Simulation summary

At the r2SCAN level, an H atom (neighbours Zn at 1.67 Å (which has 4 O), In at 2.19 Å (5 O); nearest O at 2.17 and 2.40 Å) with the most spin in its sphere at interstitial H (charge 0; as H on metal; nearest metals Zn at 1.7 Å, In at 2.2 Å, Zn at 2.4 Å, Zn at 2.6 Å and Zn at 3.2 Å) in amorphous In-Ga-Zn oxide (In:Ga:Zn = 1:1:2) (remark: a learned potential made the glass; the structure isn't a minimum in HSE06; this form is never the stable one in HSE06) shows a ¹H isotropic hyperfine coupling constant of 728 MHz, a principal ¹H hyperfine coupling constant of least magnitude of 724 MHz, a ¹H hyperfine interaction along the principal axis of second-strongest coupling of 727 MHz and a ¹H A-tensor principal value (largest by absolute value) of 731 MHz.
At the rev-vdW-DF2 level, the band of the bend of OH bonded to Si (the 2nd highest in wavenumber of 3 such; one mode per cell) at the reacting site after the step O-H* + Mo(NtBu)2(NMe2)2 → O-Mo(NtBu)2(NMe2)* + HNMe2 on α-cristobalite SiO2(101) with 4.9 single silanols per nm² (1.6 nm² cell) (remark: such values missed their lab check in r2SCAN+rVV10; the product may have lower forms) shows a wave number (harmonic) of 1010 1/cm.